First-principles data

OH-terminated m-HfO<sub>2</sub>(-111) (terminal OH: 2.3 nm⁻², bridging OH: 2.3 nm⁻²), Hf atom (bonded to 10 C and 2 Cl, and to O of the surface) of intact adsorbed HfCp2Cl2, surface coverage 0.76 nm⁻²
functional: PBEsol ΔSCF on r²SCAN+rVV10 geometries
remark: its lab check passed, but had no case like this; less sure for a transition metal in a compound
ΔBE(Hf 4f7/2) vs. the substrate peak: 0.34 eV